Computed values

With HSE06, we obtain for Ni incorporated on the Pd sublattice (Ni(Pd)) in LaPdAl₁₁ (C2/m, #12) (1 out of 4) (remark: doubtful: it includes the strain energy of another functional's geometry) a substitution energy of 0.86 eV. Calculations on Zr₆RuIn₂ (P6̄2m, #189) with PET-MAD-S 1.6 (machine-learned potential) yield a bulk modulus of 95 GPa. Calculations on neutral antisite Br on the Cl sublattice (Br(Cl)) in bromine(I) chloride (Cmcm, #63) (32-atom supercell) with evGW@r²SCAN yield a computed widest gap near the Fermi level of 4.541 eV and a computed gap between filled and empty levels of 4.541 eV. Calculations on a neutral Ni vacancy (next to 6 Cu, 2 Ni and 4 Sn) in Ni3Cu3Sn2 (Pmmm) (32-atom cell, from the pure elements) with HSE06 (remark: doubtful: it includes the strain energy of another functional's geometry) yield a defect formation energy of 0.68 eV. Calculations on Mn incorporated on the Cu sublattice (Mn(Cu)) in Ru₂NiCu (P4/mmm, #123) (1 out of 9) with r²SCAN+rVV10 yield a density of states within about 0.4 eV of the Fermi level of 1.133 states/eV per atom, a spin polarisation near the Fermi level of 4.25 % and a largest spin moment on one atom of 3.430 μB. Calculations on PdPt₃Te₃Se₅ (R3, #146) with r2SCAN yield an energy of formation of -0.25 eV per atom. With PBEsol, we obtain for Cr incorporated on the vanadium sublattice (Cr(V)) in Nb₂V₂C₃ (C2/m, #12) (Cr doping level: 16.7%) a density of states within about 0.4 eV of the Fermi level of 0.496 states/eV per atom. Calculations on I incorporated on the Se sublattice (I(Se)) in ordered Mg₀.₂₅Zn₀.₇₅Se₀.₂₅Te₀.₇₅ (R3m, #160) (1 out of 4) with r2SCAN yield a lattice constant a of 4.352 Å, a lattice constant c of 42.29 Å, a mean distance from the doped site to its 4 nearest neighbours of 2.950 Å and a change in volume per atom of 2.991 %. Calculations on GaAl2P2Sb (I-4m2) with WC yield a mean electron mass of 0.35 electron masses. Calculations on As incorporated on the Si sublattice (As(Si)) (site 2 of 3) in VNi₂Si₃ (R3m, #160) (1 out of 12) with GAM yield a density of states within about 0.4 eV of the Fermi level of 0.549 states/eV per atom. Calculations on Pd9SnPb2 (P-3m1) with SCAN+rVV10 yield an energy of formation of -0.35 eV per atom. With MS-B86bl, we obtain for Hf incorporated on the vanadium sublattice (Hf(V)) (8-fold site) in V₃Ru₅ (Pbam, #55) (1 out of 12) (remark: doubtful: it includes the strain energy of another functional's geometry) a substitution energy of 0.43 eV. With r²SCAN+D3(BJ), we obtain for a two-dimensional crystal of Hf₂ZrTaSe₈ (Pm, #6) (layer count 2) a mean distance to the nearest neighbour of 2.633 Å, a height between the outermost atoms of 9.434 Å and a mean spacing of the layers of 6.220 Å. With PBEsol, we obtain for YRhBi2 (P4/nmm) a volume of 23.8 Å³ per atom. With HISS, we obtain for Ni substituting for Ir in Mg4IrPtSn2 (P-6m2) (1 in 4) a density of states within about 0.4 eV of the Fermi level of 0.177 states/eV per atom. Calculations on the ordered Ba₀.₅Ca₀.₅F (101̄0) surface (R3̄m, #166) (6.3 Å thick) with SOGGA (remark: doubtful: it includes the strain energy of another functional's geometry) yield a surface energy of 0.54 J/m².